ordered K₀.₂₅Li₀.₇₅TaO₃ (space group Im-3) | M06-2X | calculated widest gap near the Fermi level 7.819 eV | calculated gap between filled and empty levels 7.819 eV